titanium mononitride (Fm-3m, #225), (100) equi-biaxial tensile straining with free Poisson relaxation perpendicular to the plane
functional: r2SCAN
remark: past the first instability in r2SCAN
d(Ti–N) of the most stretched bond at biaxial strain ε = 18%: 2.497 angstrom
d(Ti–N) of the most stretched bond at biaxial strain ε = 20%: 2.539 angstrom